Calculated properties

According to r²SCAN, As₄Ga₃In [Pmm2] (remark: without LO-TO splitting) has a maximum zone-center phonon frequency (no LO-TO splitting) of 264 1/cm.

According to BEEF-vdW, In₂NiPd [Fm-3m] (remark: without LO-TO splitting) has a maximum zone-center phonon frequency (no LO-TO splitting) of 144 1/cm.